We ran DFT (PBEsol) on the band of the torsion of OH bonded to Hf (one mode per cell) at the reacting site before the step Hf-O-H* + GaMe3 → Hf-O-GaMe2* + CH4 (earlier: HfCl4 binds at O-H and loses Cl as HCl, then H2O replaces the grafted group's Cl with OH, releasing HCl (three times)) on α-cristobalite SiO2(101) with 4.9 single silanols per nm² (1.6 nm² cell) (remark: not checked against measurements; less sure, as it couples to atoms that were held; rough, from few k-points) and found that its IR band intensity per simulation cell (sum over both field directions parallel to the surface) is 9.2 km/mol.